Simulation summary

Compound	Space group	Case	Theory	Result	lab value
ZnV2O4	Fd-3m	(100) surface	RPBE	adsorption energy of N by RPBE 0.55 eV	-
Ca1 In4 Ni1	Cmcm	-	DFT-r2SCAN	density 6.90 g/cm³; energy above competing phases 14 meV/atom; cohesive energy 3.10 eV/atom; states at Fermi level 0.34 per eV per atom	-
Al1 In3 Sb4	P-43m	-	DD-RSH-CAM with spin-orbit coupling	calculated excess of the least direct gap over the band gap by DD-RSH-CAM 0.00 eV	-
Hg1 Pb1 Pd3 Se2	R-3m	-	DFT-r2SCAN	shear modulus 20 GPa; Young's modulus 55 GPa	-
ThSc2Mg	Fm-3m	-	DFT-r2SCAN	volume 26 Å³ per atom	-
(021) In7 La24 O48 Sb1 surface	Cm	-	DFT-r2SCAN	surface energy 0.8 J/m²	-
chalcopyrite MgSnSb₂	-	-	DFT-HSE06	volume 35 Å³ per atom	-
Hf4 N1	Pmna	-	DFT-r2SCAN	calculated band gap 0.0 eV	-
(201) brown phase BaNd₂CuO₅ surface	-	-	DFT-r2SCAN	surface energy 1.2 J/m²	-
scrutinyite (PbO₂)	-	-	DFT-r2SCAN	density 9.66 g/cm³; energy above competing phases -44 meV/atom; cohesive energy 3.80 eV/atom	density 9530 kg/m³, or 9.53 g/cm³ (α); PbO2 (P42/mnm): cohesive energy 970.7 kJ/mol, or 3.354 eV per atom (298 K)
(100) Hg1 K1 surface	P-1	-	the study of adsorption in HSE06+D4 (starting from r²SCAN's structures)	adsorption energy of H by HSE06+D4 0.24 eV	-
(20-21) Co1 Ga1 Zr1 surface	P-62m	-	DFT-r2SCAN	surface energy 2.0 J/m²	-
Na1 O48 Rh8 Sr7 Te8	C2	-	DFT-r2SCAN	density 5.34 g/cm³; energy above competing phases 18 meV/atom; cohesive energy 4.49 eV/atom	-
Co1 V1 Zr1	Amm2	-	DFT-r2SCAN	density 7.43 g/cm³; energy above competing phases 61 meV/atom; cohesive energy 5.18 eV/atom; states at Fermi level 0.79 per eV per atom	-
AgCuHgSiSe4	I-4	-	DFT-HSE06	calculated least direct gap 0.86 eV	-
Ba5CaTa36O96	C2	-	DFT-r2SCAN	volume 13 Å³ per atom	-